Computed values

NaBa2TcH6 (space group Fm-3m) by DFT-PBEsol -> density 5.05 g/cm³
Sc(SCN)S (space group P4/nmm) by r²SCAN+rVV10 -> density 2.19 g/cm³, energy above competing phases 241 meV/atom, cohesive energy 5.45 eV/atom, states at Fermi level 0.15 per eV per atom
YCoIrB2 (space group I-4m2) by DFT-r2SCAN -> density 9.26 g/cm³, cohesive energy 6.32 eV/atom, states at Fermi level 0.291 per eV per atom
NaIrTe2 (space group R-3m) by r²SCAN+rVV10 -> density 7.79 g/cm³, energy above competing phases 67 meV/atom, cohesive energy 3.97 eV/atom
Li4CdN2 (space group Immm) by DFT-r2SCAN -> density 2.82 g/cm³, energy above competing phases 74 meV/atom, cohesive energy 2.73 eV/atom
SnB2O3F2 (space group P31m) by r²SCAN+rVV10 -> density 4.60 g/cm³, energy above competing phases -32 meV/atom, cohesive energy 5.87 eV/atom
TlNbSBr4 (space group C2) by DFT-r2SCAN -> density 4.88 g/cm³, energy above competing phases 23 meV/atom, cohesive energy 3.42 eV/atom
Zr2Cu (space group I4/mmm) by DFT-PBE -> density 6.99 g/cm³, energy above competing phases -41 meV/atom, cohesive energy 5.45 eV/atom, states at Fermi level 0.57 per eV per atom
PtSnTe (space group Pca21) by r²SCAN+rVV10 -> density 10.59 g/cm³, energy above competing phases -100 meV/atom, cohesive energy 4.61 eV/atom
B2 LuCd by DFT-r2SCAN -> density 9.87 g/cm³, energy above competing phases -104 meV/atom, cohesive energy 3.02 eV/atom, states at Fermi level 0.60 per eV per atom
Cs2B12Br12 (space group R-3) by r²SCAN+rVV10 -> density 3.48 g/cm³, energy above competing phases -139 meV/atom, cohesive energy 4.42 eV/atom
LiAuC2 (space group P-6m2) by DFT-r2SCAN -> density 5.86 g/cm³, energy above competing phases 449 meV/atom, cohesive energy 4.87 eV/atom
BiSeBr (space group Pnma) by r²SCAN+D4 -> density 6.71 g/cm³, energy above competing phases -20 meV/atom; vs expt.: density 6.94 g/cm³ (298 K, X-ray)
Sc3CuN (space group Pm-3m) by r²SCAN+rVV10 -> density 4.27 g/cm³, energy above competing phases 79 meV/atom, cohesive energy 5.26 eV/atom, states at Fermi level 0.68 per eV per atom
LuCoNi3P2 (space group Pmn21) by DFT-PBEsol -> density 9.24 g/cm³, states at Fermi level 0.67 per eV per atom
CaMgZnN2 (space group P-3m1) by DFT-r2SCAN -> density 4.14 g/cm³, energy above competing phases 19 meV/atom, cohesive energy 3.73 eV/atom